DFT results

Compound; Symmetry; Case; Functional; Remark; Result
(01-11) Sn4Te5 surface; P-3m1, No. 164; top layer a half layer of Te, then Te and Sn; r²SCAN+rVV10; -; half the trace of the surface stress tensor (tensile positive) 0.1 N/m
(1 0 3) Al2Mg surface; I41/amd, No. 141; top layer Al2Mg, then Al2Mg, pattern: 1 of 2 that end so; r2SCAN meta-GGA; -; "Δz of surface Al (positive away from the slab center) -0.16 Å; Δz of surface Mg (positive away from the slab center) -0.06 Å"
(10-10) Sm3NaSiS7 surface; P63, No. 173; top layer a half layer of Na, then S, from the bulk band edges; r2SCAN meta-GGA; 4f levels left out; ionization potential 4.20 eV
Sr2BaF6; I4/mmm, No. 139; Sm_Sr defect; r²SCAN with HSE06 band edges; -; "0–0 transition energy for hole capture starting from charge state 0 7.81 eV; Franck–Condon relaxation energy on hole trapping by the 0 charge state 1.48 eV; avg. phonon energy (h⁺ capture at q = 0) 36 meV; HR factor S, lower limit (h⁺ capture, charge state 0) 41.4; ΔEb (classical, nonradiative hole capture, q = 0) 6.76 eV; peak photon energy emitted if hole capture by the 0 charge state is radiative 6.33 eV"
(1 0 0) VHfGe surface; P4/nmm, No. 129; top layer VHfGe, then VHfGe; r2SCAN meta-GGA; -; work function 4.02 eV
Ti4BN2; Cmcm, No. 63; dilute Ir dopant; r2SCAN meta-GGA; it replaces B; "enthalpy of solution at saturation 2.01 eV; volume change 11.8 Å³ per solute atom"
(10-10) RhScGe surface; P-62m, No. 189; top layer Sc, then Ge; r2SCAN meta-GGA; -; E_surf 2.11 J/m2
Mg3BN3; P63/mmc; interstitial H, in the growth that favours it most; r²SCAN with HSE06 band edges; -; midgap formation energy 0.38 eV
(1 1 0) SnLa3O2 surface; I4/mmm, No. 139; top layer a half layer of La, then LaSnO2; r2SCAN meta-GGA; -; half the trace of the surface stress tensor (tensile positive) -0.2 N/m
EuCo2As2; I4/mmm; dilute Sr solute; r2SCAN meta-GGA; it replaces Eu; "enthalpy of solution at saturation 0.11 eV; volume change 3.5 Å³ per solute atom"
MnAgO4; P21/c, No. 14; O_i defect, in equilibrium with the phases into which the crystal would decompose; r²SCAN with HSE06 band edges; -; midgap formation energy 1.54 eV
Ag2NO3Br; Pnma, No. 62; F_O defect, site 4c at 0.29 0.25 0.71, in equilibrium with the phases into which the crystal would decompose; r²SCAN with HSE06 band edges; By its imaginary polar vibration the perfect crystal would distort at 0 K, and these numbers are for the undistorted form; midgap formation energy 1.03 eV